1. IrIn₂ (Fm3̄m): r²SCAN (remark: without LO-TO splitting) highest zone-center phonon 149 cm⁻¹
2. Mg₅ZnO₆ (P4̄m2): PBEsol (remark: without LO-TO splitting) highest zone-center phonon 691 cm⁻¹
3. Mo₂RuNi (Pmm2): MACE-MPA-0 (machine-learned potential) (remark: without LO-TO splitting) highest zone-center phonon 173 cm⁻¹
4. PdAgO₂ (Pmmm), +1% biaxial strain parallel to (001): MACE-MPA-0 (machine-learned potential) (remark: without LO-TO splitting) highest zone-center phonon 463 cm⁻¹